Calculated properties

- polar orthorhombic HfO2 with Ti substituting for 12.5% of the cations, (111) film at -2% biaxial strain, one quasi-random Hf28Ti4O64 cell, single domain, axis 1 the long one and 3 along the polarization as counted from fluorite: r2SCAN+rVV10 (remark: not checked against measurements) C44 96 GPa, C55 105 GPa, C66 147 GPa
- gas-phase reaction NiCl2(NCMe) → NiCl2 + MeCN, NCMe: acetonitrile: a collision-limit estimate on PBE0-D3(BJ) (remark: not checked against measurements) log10 of an upper bound on the high-pressure rate constant in s⁻¹ at 200 °C 5.4, log10 of an upper bound on the high-pressure rate constant in s⁻¹ at 300 °C 7.1, log10 of an upper bound on the high-pressure rate constant in s⁻¹ at 400 °C 8.3